DFT results

* solution-phase oxidation by ClO⁻ of the Ge–Si linkage in GeH(SiH₃)(OH)–SiH₃ (a cluster mimicking SiGe, with water as solvent), explicit solvation by 3 extra waters, 1 molar etchant, oxidation in more than one elementary step: B3LYP-D4/C-PCM (remark: this method missed its lab check; only the oxidant's O transfer was searched, and its Cl transfer may be much faster; ωB97M-V's barriers for Ge and SiGe are far above those from measured etch rates) Gibbs free energy at 25 °C of the upper point relative to the lower point (points taken from the ωB97M-V barrier) 39.7 kJ mol⁻¹
* the aqueous cleavage of the Si-C bond of Si(OH)3-CH3 (a cluster model of a low-k organosilicate) by water, 1 further explicit water, in pure water, direct path with no adduct: B3LYP-D4/C-PCM (remark: this method missed its lab check) Gibbs free energy at 25 °C of the upper point relative to the lower point (points taken from the ωB97M-V barrier) 225.8 kJ mol⁻¹
* oxidation by H₂O₂(aq) combined with H₃O⁺ of the germanium-silicon bond in the GeH₂(SiH₃)-SiH₃ cluster used to model SiGe, +3 explicit H2O, [preassociated etchant] = 1 M, one-step oxidation: B3LYP-D4/C-PCM (remark: this method missed its lab check; ωB97M-V's barriers for Ge and SiGe are far above those from measured etch rates) Gibbs free energy at 25 °C of the upper point relative to the lower point (points taken from the ωB97M-V barrier) 125.8 kJ mol⁻¹
* Si–N bond-breaking reaction of Si(OH)₃-NHSi(OH)₃ (a cluster representing silicon nitride) with HF and HCl in water, 3 extra explicit H2O, [preassociated etchant] = 1 M, associative mechanism: B3LYP-D4/C-PCM (remark: this method missed its lab check; ωB97M-V's Si-N barriers are far below those from measured etch rates) Gibbs free energy at 25 °C of the upper point relative to the lower point (points taken from the ωB97M-V barrier) 12.7 kJ mol⁻¹
* Si-Si oxidation in SiH(SiH₃)F-SiH₃ (Si cluster model) by aqueous H₂O₂ + HF, 3 more explicit waters, c(etchant) = 1 mol/L, etchant preassembled, oxidation in multiple steps: B3LYP-D4/C-PCM (remark: this method missed its lab check) Gibbs free energy at 25 °C of the upper point relative to the lower point (points taken from the ωB97M-V barrier) 73.8 kJ mol⁻¹
* rupture of the silicon–oxygen bond of the low-k organosilicate model compound Si(CH₃)(OH)₂-OSiH₃ by the F⁻ anion in an aqueous medium, no added explicit water, 1 mol L⁻¹ etchant, associative reaction path: B3LYP-D4/C-PCM (remark: this method missed its lab check; with so few waters the barrier may be far off) Gibbs free energy at 25 °C of the upper point relative to the lower point (points taken from the ωB97M-V barrier) 52.8 kJ mol⁻¹
* breaking of the Si-N bond by HF₂⁻(aq) in SiN_x modeled as the cluster Si(NH₂)₂(OH)-NHSiH₃, with 6 extra explicit water molecules and 1 M etchant, via an associative route: B3LYP-D4/C-PCM (remark: this method missed its lab check; probably overstates the barrier, as another protonated group would leave first; a lower path may exist; ωB97M-V's Si-N barriers are far below those from measured etch rates) Gibbs free energy at 25 °C of the upper point relative to the lower point (points taken from the ωB97M-V barrier) 58.6 kJ mol⁻¹
* oxidation of the Si–H bond in the silicon cluster model Si(SiH₃)₃–H by HO₂⁻ in aqueous solution, explicit solvation by 4 extra waters, 1 molar etchant, oxidation in more than one elementary step: B3LYP-D4/C-PCM (remark: this method missed its lab check) Gibbs free energy at 25 °C of the upper point relative to the lower point (points taken from the ωB97M-V barrier) 91.0 kJ mol⁻¹